First-principles data

| formula | system | functional | result |
|---|---|---|---|
| cubic Sc₂O₃ | pair made of a missing scandium atom and a hydrogen interstitial, charge state 0, C1 symmetry | HSE06 at r²SCAN's lattice | bond length r(H–O) in the defect centre 0.977 Å; d(H···O) from the defect H to the closest acceptor it faces 1.994 Å; oxygen–oxygen bond distance in the defect centre 1.470 Å |
| theta-Al₂O₃ | pair made of a missing aluminum atom and a hydrogen interstitial, defect charge -2, Cs point symmetry | r²SCAN | bond length r(H–O) at the defect centre (100-site cell, one-point Brillouin-zone sampling) 0.963 Å; d(H···O) to the closest acceptor faced by the defect H (100-site supercell, 1 k-point) 2.194 Å; total spin magnetic moment 0 μB |